interstitial Pt in amorphous Al₂O₃, Fermi energy at midgap; DD-PBE0 on r²SCAN geometries (remark: not checked against measurements; a learned potential made the glass); most stable charge state: 0.00 e